Simulation summary

Compound & Symmetry & Method & Mean N-site bond distance (CN = 6) [Å] \\
\hline
Ta3NbAsN3 & Cm & r²SCAN & 2.296 \\